Simulation summary

With PBE0-D3(BJ), we obtain for the gas-phase reaction RuH2(PF3)4 → RuH(PF3)4 + H a Ru-H distance to the leaving ligand in the reactant of 1.634 Å, a total Wiberg-Mayer bond order to the leaving ligand of 0.53, a relaxed force constant of the bond that breaks of 225 N/m, a Bader charge on the leaving ligand in the reactant of -0.17 e and an electronic dissociation energy to unrelaxed fragments of 327 kJ/mol.